DFT results

At the r²SCAN+rVV10 level, Fr2InGaCl6 [Fm-3m, #225] shows a formation energy per atom of -1.74 eV/atom.
At the r²SCAN level, CoPt3 [I4/mmm, #139] shows a formation energy per atom of -0.09 eV/atom.
At the r²SCAN+rVV10 level, Sr2Pd3Bi4 [I4/mmm, #139] shows a formation energy per atom of -0.66 eV/atom.
According to r²SCAN+rVV10, ScGe3Te6 [P21/m, #11] has a formation energy per atom of -0.32 eV/atom.
According to r²SCAN, LaHfTaIr2 [I-4m2, #119] has a formation energy per atom of -0.80 eV/atom.
At the r²SCAN level, Cu3Au6Zn2 [P-1, #2] shows a formation energy per atom of -0.10 eV/atom.
According to r²SCAN+rVV10, RaCd2Sb2 [P-3m1, #164] has a formation energy per atom of -0.63 eV/atom.
According to r²SCAN, Cd2Pt3O8 [R-3m, #166] has a formation energy per atom of -0.89 eV/atom.
According to r²SCAN+rVV10, C2H6NaO3PSe [P21/c] has a formation energy per atom of -0.88 eV/atom.
At the r²SCAN level, ordered Ni3As0.5P0.5 [Amm2, #38] shows a formation energy per atom of -0.24 eV/atom.
According to r²SCAN, CrNi12Ge3 [P4/mmm] has a formation energy per atom of -0.17 eV/atom.
At the r²SCAN level, BaNi2Al3 [Cmcm, #63] shows a formation energy per atom of -0.50 eV/atom.
At the r²SCAN level, Hf4NiIr3 [I4/mmm, #139] shows a formation energy per atom of -0.84 eV/atom.
At the r²SCAN level, Ba2Sr5Au4 [C2/m, #12] shows a formation energy per atom of -0.60 eV/atom.
At the r²SCAN level, NbCrCo [Imma, #74] shows a formation energy per atom of 0.04 eV/atom.
At the r²SCAN level, CsMgZn3P3 [Pmm2, #25] shows a formation energy per atom of -0.52 eV/atom.
According to r²SCAN, NaCuZrSe2S [C2/m] has a formation energy per atom of -1.30 eV/atom.
At the r²SCAN+rVV10 level, Tl6TaCl12 [R-3, #148] shows a formation energy per atom of -1.25 eV/atom.
According to r²SCAN+rVV10, La6BiTe5 [C2/m] has a formation energy per atom of -1.76 eV/atom.
According to r²SCAN, La2Au3 [R-3m, #166] has a formation energy per atom of -0.84 eV/atom.
At the r²SCAN level, RaAl2Si2O8 [P-3, #147] shows a formation energy per atom of -3.26 eV/atom.
At the r²SCAN level, Ba12RhAu6 [R-3, #148] shows a formation energy per atom of -0.56 eV/atom.
At the r²SCAN level, Rh2IrZn5 [I4/mmm, #139] shows a formation energy per atom of -0.38 eV/atom.
At the r²SCAN level, Sc6BiSb2As3 [C2/m, #12] shows a formation energy per atom of -1.29 eV/atom.